* otherwise bare GaAs(110), reaction AsH3(g) + Cl* → AsH2* + HCl(g) (exchange with a surface group; the molecule's H atom bonds to the surface group's Cl atom, and the rest of the molecule stays on the surface) at a surface Ga atom, a neighbouring As bears H, 1.35 nm² cell: transition-state theory on r2SCAN+rVV10 (remark: not checked against measurements; the barrier may be largely the molecule's release from another site; the products lie above the transition state) log10 of the rate of crossing the barrier in s⁻¹ (from the gas at 1 Torr, per free site, 400 °C) -1.9, log10 of the rate of crossing the barrier in s⁻¹ (from the gas at 1 Torr, per free site, 550 °C) -1.1, log10 of the rate of crossing the barrier in s⁻¹ (from the gas at 1 Torr, per free site, 700 °C) -0.6, log10 of the rate constant of crossing the barrier in s⁻¹ (from the adsorbed state, 400 °C) 2.4, log10 of the rate constant of crossing the barrier in s⁻¹ (from the adsorbed state, 550 °C) 4.2, log10 of the rate constant of crossing the barrier in s⁻¹ (from the adsorbed state, 700 °C) 5.5
* the first intermediate in the aqueous oxidation of the Ge-Si bond of Ge(SiH3)F2-SiH3 (a cluster model of SiGe) by HO2⁻, 3 further explicit waters, etchant at 1 mol/L, multistep oxidation; at this point: adduct: B3LYP-D4/C-PCM Ge-O distance (new bond) 2.229 Å, angle between the new bond and the bond to the leaving group 87 degrees
* EtOH adsorbed on fluorinated α-Al2O3(0001), with 5.1 terminal F and 5.1 bridging F per nm², coverage 0.73 per nm², intact: r2SCAN+rVV10 (remark: not checked against measurements; a bond of the surface opens) adsorption energy (negative if bound) -1.72 eV
* Al–As bond cleavage in AlCl₂(H₂O)-AsH₂ (a cluster model of AlAs) by HCl in aqueous solution, 3 further explicit waters, etchant at 1 mol/L, its parts already together, a path on which the metal first binds the new group: ωB97M-V/C-PCM//B3LYP-D4 (remark: this method missed its lab check; the change with temperature is unreliable; the metal has fewer neighbors than in many solids, so may react far more easily than its film; the metal may hold too few waters; ωB97M-V's barriers on metals are below measured ones) log10 of the Eyring rate per bond in s⁻¹ (80 °C, 1 mol/L of preassociated etchant) 6.0